Simulation summary

We ran r2SCAN ΔSCF on a Zn atom (neighbours O at 1.99, 1.99 and 2.00 Å; H at 1.59 Å; nearest metal Zn at 2.69 Å; 1.59 Å from the defect) at an O vacancy holding two H (charge 0; as two H on metals; the missing O was bonded to 1 Ga and 3 Zn; nearest metals Zn at 1.7 Å, Zn at 1.9 Å, Zn at 2.5 Å, Ga at 3.1 Å and In at 3.4 Å) in amorphous InGaZnO₄ (a-InGaZnO₄) (remark: not checked against measurements; a learned potential made the glass) and found that its zinc 2p core-level binding energy minus its mean value in the film without defects is 0.19 eV.
When single W atom on freestanding graphene with a divacancy whose 4 edge carbons each bind a single H (where it lands) is calculated with r2SCAN+rVV10 (remark: this method missed its lab check), the atom-to-midplane distance of the sheet is 2.04 Å.
When the reaction [CHO2]* + Mo(CO)6 → [CHO2]Mo(CO)5* + CO at a full inhibitor layer of HCOOH (bound by HCOOH + OH* → CHO2* + H2O; 4.5 per nm²) on a-Al₂O₃ with an OH site density of 7.2 sites/nm² (1.11 nm² cell, gas at 10 Pa) is calculated with transition-state theory on r2SCAN+rVV10 (remark: not checked against measurements; one patch of a glass that a learned potential made; the slab has a lower form; with estimated vibrations), the Arrhenius activation energy E_a with the adsorbed state as initial state, T = 250 °C is 1.31 eV, the log10(A / s⁻¹) for the reaction from the adsorbed state at 250 °C is 12.7, the log10 of the rate constant from the adsorbed state in s⁻¹ at 250 °C is 0.1, the log10(k_rev/s⁻¹) at 250 °C is 7.4 and the log10 of the reaction probability per impingement at T = 250 °C is -11.7.
We ran RPBE ΔSCF on r2SCAN+rVV10 geometries on an S atom (bonded to 3 Ru of the surface) of adsorbed atomic S on pristine ruthenium (0001) substrate (coverage 0.99 per nm²) (remark: not checked against measurements) and found that its XPS chemical shift of S 2p3/2 vs. S bonded to 2 H in H₂S(g) (adsorbate-free surface work function added) is -3.73 eV.